Calculated properties

Within r²SCAN with HSE06 band edges, a CaSr electrode on amorphous HfO$_{2}$ (remark: a learned potential made the glass; doubtful) is found to have a p-type barrier height of 4.71 eV.
a CuW electrode on amorphous SiO$_{2}$ was studied in r²SCAN with HSE06 band edges (remark: a learned potential made the glass; doubtful), where its p-type barrier height equals 5.15 eV.
NbRu on amorphous ZrO2 was studied in r²SCAN with HSE06 band edges (remark: a learned potential made the glass; doubtful), where its p-type barrier height equals 3.88 eV.
Within r²SCAN with HSE06 band edges, a TlZr electrode on amorphous HfSiO$_{4}$ (remark: a learned potential made the glass; doubtful) is found to have a p-type barrier height of 4.78 eV.
a FeNb electrode on amorphous HfO$_{2}$ was studied in r²SCAN with HSE06 band edges (remark: a learned potential made the glass; doubtful), where its p-type barrier height equals 4.15 eV.
Within r²SCAN with HSE06 band edges, an Al$_{3}$Os electrode on amorphous HfO$_{2}$ (remark: a learned potential made the glass; doubtful) is found to have a p-type barrier height of 4.33 eV.
Within r²SCAN with HSE06 band edges, a Zr$_{3}$Al electrode on amorphous SiO$_{2}$ (remark: a learned potential made the glass; doubtful) is found to have a p-type barrier height of 5.56 eV.
a Ni$_{3}$Cd electrode on amorphous SiO$_{2}$ was studied in r²SCAN with HSE06 band edges (remark: a learned potential made the glass; doubtful), where its p-type barrier height equals 5.36 eV.
Within r²SCAN with HSE06 band edges, a Pd$_{3}$Pt electrode on amorphous ZrO$_{2}$ (remark: a learned potential made the glass; doubtful) is found to have a p-type barrier height of 2.95 eV.
Within r²SCAN with HSE06 band edges, a V$_{3}$Ta electrode on amorphous SiO$_{2}$ (remark: a learned potential made the glass; doubtful) is found to have a p-type barrier height of 5.39 eV.
Within r²SCAN+rVV10 with HSE06 band edges, 1L-BiOCl supported on PdBi$_{2}$ (remark: this method failed a lab check: a barrier's change between two contacts, against spectra) is found to have a p-type barrier height of 3.84 eV.
Within r²SCAN with hybrid band edges, the interface between amorphous Al$_{0.9}$Sc$_{0.1}$O$_{1.5}$ and GaN (remark: a learned potential made the glass) is found to have a valence band offset (barrier for holes) of 1.42 eV.